At the r²SCAN level, CrHfP(001) (space group Pnma) (3.7 Å thick film) (remark: doubtful) shows a work function of 3.9 eV.
At the PET-OMAD-S (machine-learned potential) level, Nb4TiGe3(101) (space group I4/mcm) (11.2 Å thick film) shows a γ_surf of 2.0 J m⁻².
At the PBEsol level, AlPt5 (space group C2/m) shows a formation energy per atom of -0.4 eV atom⁻¹.
At the r²SCAN level, InBP2 (space group R3m) shows a density of electronic states g(E) within roughly 0.4 eV on either side of the Fermi level of 0.059 states/eV per atom.
According to r²SCAN, Zn3Cu2Nb (space group P4/mmm) has an atomic volume of 14 Å3/atom.
According to r²SCAN, a thin film exposing the (001) face of Al2NiTi (about 12 Å thick, orientation given in the ordered crystal's axes, with germanium in place of the outermost aluminum) has a work function of 4.8 eV.
At the PBEsol level, Ga substituting for Co in CoCr2O4 (space group I41/amd) (1 in 4) (remark: doubtful: the moment doesn't fit the electron count, so bands are partly filled on this k-mesh) shows a computed energy of the lowest unoccupied state relative to the highest occupied state of 0.000 eV.
According to HSE06, MoMgN2 (space group P63/mmc) has a computed maximum bandgap in the neighbourhood of the Fermi energy of 1.218 eV and a computed energy of the lowest unoccupied state relative to the highest occupied state of 1.218 eV.
According to r2SCAN+rVV10, Sn incorporated on the Hf sublattice in HfTe3 (space group P21/m) (Sn doping level: 25%) has a lattice parameter a of 5.990 angstrom, a unit-cell edge length b of 3.974 angstrom, a lattice constant c of 10.34 angstrom, a mean dopant-site bond length (CN = 8) of 3.191 angstrom and a ΔV/V (per-atom volumes) of 5.112 %.
According to PBEsol, RhTiAs(110) (space group F-43m) (4.1 Å thick film) has a CBM depth below vacuum of 4.0 eV.
At the r²SCAN level, Fr2AsOF5(100) (space group I4mm) (6.4 Å thick film) shows a γ_surf of 0.1 J m⁻².
At the HSEsol level, a thin film exposing the (101) face of RuNb8 (~9 Å thick ({310} of the parent cubic lattice), outermost Nb replaced by Ta) shows a computed band gap E_g of 0.0 eV.
At the LDA level, PtSrTeO6 (space group P312) shows an electron effective mass m* of 2.52 m_e.
According to PBEsol, As incorporated on the Ge sublattice (site 2 of 3) in Sn3Si4Ge7 (space group R3) (1 out of 14) (remark: doubtful: the k-mesh, or the interpolation on it, may be too coarse) has a ΔE_sub of 0.4 eV.
At the PBEsol level, S incorporated on the Br sublattice (2-fold site) in CsBr3 (space group R-3m) (1 out of 24) shows a cell spin magnetic moment of 1 μ_B and a largest on-site spin moment of 0.497 μ_B.
According to TASK, AlGa2P3(010) (space group Cc) (11.6 Å thick film) has an E_vac − E_VBM of 5.8 eV.
At the optPBE-vdW level, Zn5Cu4Ba2(100) (space group C2/m) (15.3 Å thick film) (remark: doubtful: it includes the strain energy of another functional's geometry) shows a γ_surf of 0.9 J m⁻².
According to r2SCAN+SOC, BaRh2Zn (space group R3m) has a density of electronic states g(E) within roughly 0.4 eV on either side of the Fermi level of 0.808 states/eV per atom.
At the PBEsol level, BaLi2AsP (space group Fmm2) shows a ρ_calc of 4.150 g/cc, an average nearest-neighbor distance of 2.681 angstrom, an avg. distance from As to its 5 NNs of 2.596 angstrom and an avg. distance from P to its 5 NNs of 2.564 angstrom.
At the HSE06 level, Br incorporated on the S sublattice (site 1 of 2) in Zr6B2CS3 (space group P-1) (1 out of 9) shows a ΔE_sub of 2.0 eV.
According to r²SCAN, the (10-10) surface of Ti2Pt3Cu3 (space group R32) (8.1 Å film) has a density of electronic states g(E) within roughly 0.2 eV on either side of the Fermi level of 0.585 states/eV per atom.
According to r²SCAN, CuAg8(100) (space group P-1) (9.4 Å thick film) has a γ_surf of 1.1 J m⁻².
At the r²SCAN level, a neutral Au-on-La antisite defect in AuLaS2 (space group Pmma) (relative to the pure elements, supercell of 32 atoms) shows an E_form of 7.9 eV.
According to N12-SX, the (010) surface of CuBSe2 (space group Pna21) (7.3 Å film) has a computed smallest valence-to-conduction band gap at the same k-point of 2.677 eV.